Simulation summary

[r2SCAN meta-GGA] La6Mg2FeCo (R3m, rhombohedral): absorptive part of the interband relative permittivity at 0.5 eV = 76, absorptive part of the interband relative permittivity at 0.75 eV = 48, absorptive part of the interband relative permittivity at 1 eV = 36, absorptive part of the interband relative permittivity at 1.25 eV = 23, absorptive part of the interband relative permittivity at 1.5 eV = 17, absorptive part of the interband relative permittivity at 2 eV = 16
[r2SCAN meta-GGA] NbAgZn6 (P4/mmm, tetragonal): ΔE_f = -0.06 eV/atom
[r²SCAN+rVV10] Ba2Zn2Bi3 (Cmcm): L* value = 76, redness (a*) = 1, yellowness (b*) = 1, chroma C* = 1
[r2SCAN meta-GGA] V3S4 (trivanadium tetrasulfide) (C2/m, monoclinic): elastic tensor component C46 = 11.8 GPa
[r2SCAN meta-GGA] ZnGeAsP (I212121): calculated volume deformation potential of the minimum direct band gap = -6.70 eV, inverse volume compressibility = 76.9 GPa
[r2SCAN meta-GGA] SrMgAgGa2 (Imm2): K_0 = 53 GPa
[r2SCAN meta-GGA] Pd4Pt5In4 (I4/m, tetragonal): shear modulus = 46.5 GPa, tensile modulus = 128 GPa, Poisson's ratio σ = 0.38, theoretical density = 14.4 g/cm3, inverse volume compressibility = 174 GPa, elastic anisotropy index Aᵁ = 0.49
[r²SCAN+U] BaCeCl4 (C2/c, monoclinic): volume = 30.2 A^3/atom